Simulation summary

Sr4CaCl10 (I4/m) by diffusion Monte Carlo on cohesion (with LDA's fixed nodes) → diffusion Monte Carlo cohesive energy 4.28 eV atom⁻¹
SbAsSe3 (P2_1/c, monoclinic) by diffusion Monte Carlo on cohesion (with LDA's fixed nodes) → diffusion Monte Carlo cohesive energy 2.83 eV atom⁻¹
Na8As2Te (Immm, orthorhombic) by diffusion Monte Carlo on cohesion (with LDA's fixed nodes) → diffusion Monte Carlo cohesive energy 2.23 eV atom⁻¹
rock-salt SrTe (Fm-3m, cubic) by diffusion Monte Carlo on cohesion (with LDA's fixed nodes) → diffusion Monte Carlo cohesive energy 4.083 eV atom⁻¹ [observed: cohesive energy = 165 kcal/mol]
BaCa2N2 (P-3m1, trigonal) by diffusion Monte Carlo on cohesion (with LDA's fixed nodes) → diffusion Monte Carlo cohesive energy 3.77 eV atom⁻¹
CaMgS2 (R-3m, rhombohedral) by diffusion Monte Carlo on cohesion (with LDA's fixed nodes) → diffusion Monte Carlo cohesive energy 4.36 eV atom⁻¹
BaSrSiS4 (P2_1/m, monoclinic) by diffusion Monte Carlo on cohesion (with LDA's fixed nodes) → diffusion Monte Carlo cohesive energy 4.71 eV atom⁻¹
orthorhombic TeF6 by diffusion Monte Carlo on cohesion (with LDA's fixed nodes) → diffusion Monte Carlo cohesive energy 3.01 eV atom⁻¹
TeS2 (R-3m, rhombohedral) by diffusion Monte Carlo on cohesion (with LDA's fixed nodes) → diffusion Monte Carlo cohesive energy 2.48 eV atom⁻¹
walstromite (BaCa2Si3O9) by diffusion Monte Carlo on cohesion (with LDA's fixed nodes) → diffusion Monte Carlo cohesive energy 6.31 eV atom⁻¹
LiScSi2O6 (C2/c) by diffusion Monte Carlo on cohesion (with LDA's fixed nodes) → diffusion Monte Carlo cohesive energy 6.44 eV atom⁻¹
NaSCN (Pnma, orthorhombic) by diffusion Monte Carlo on cohesion (with LDA's fixed nodes) → diffusion Monte Carlo cohesive energy 4.55 eV atom⁻¹
SrCl2F8 (I422) by diffusion Monte Carlo on cohesion (with LDA's fixed nodes) → diffusion Monte Carlo cohesive energy 2.38 eV atom⁻¹
BaSiO3 (P2_12_12_1, orthorhombic) by diffusion Monte Carlo on cohesion (with LDA's fixed nodes) → diffusion Monte Carlo cohesive energy 6.25 eV atom⁻¹
TeF4 (P2_12_12_1, orthorhombic) by diffusion Monte Carlo on cohesion (with LDA's fixed nodes) → diffusion Monte Carlo cohesive energy 3.235 eV atom⁻¹
rock-salt CaS by diffusion Monte Carlo on cohesion (with LDA's fixed nodes) → diffusion Monte Carlo cohesive energy 4.84 eV atom⁻¹ [observed: cohesive energy = 224.1 kcal/mol, or 4.859 eV per atom (experimental atomization energy per formula unit)]
cotunnite-type SrH2 (Pnma) by diffusion Monte Carlo on cohesion (with LDA's fixed nodes) → diffusion Monte Carlo cohesive energy 2.80 eV atom⁻¹ [observed: cohesive energy = 2.69 eV per atom]
PbMg2F6 (P-31m, trigonal) by diffusion Monte Carlo on cohesion (with LDA's fixed nodes) → diffusion Monte Carlo cohesive energy 4.71 eV atom⁻¹
SrCa2P2 (P-3m1, trigonal) by diffusion Monte Carlo on cohesion (with LDA's fixed nodes) → diffusion Monte Carlo cohesive energy 3.75 eV atom⁻¹
BaMg3Si4O12 (C2) by diffusion Monte Carlo on cohesion (with LDA's fixed nodes) → diffusion Monte Carlo cohesive energy 6.04 eV atom⁻¹
CaMg2P2 (P-3m1, trigonal) by diffusion Monte Carlo on cohesion (with LDA's fixed nodes) → diffusion Monte Carlo cohesive energy 3.45 eV atom⁻¹
Mg2PN3 (Cmc2_1, orthorhombic) by diffusion Monte Carlo on cohesion (with LDA's fixed nodes) → diffusion Monte Carlo cohesive energy 4.59 eV atom⁻¹
LiSi2O4(OH) (C2/m) by diffusion Monte Carlo on cohesion (with LDA's fixed nodes) → diffusion Monte Carlo cohesive energy 5.58 eV atom⁻¹
antifluorite Na2Te by diffusion Monte Carlo on cohesion (with LDA's fixed nodes) → diffusion Monte Carlo cohesive energy 2.70 eV atom⁻¹ [observed: cohesive energy = 2.52 eV per atom (heats of formation)]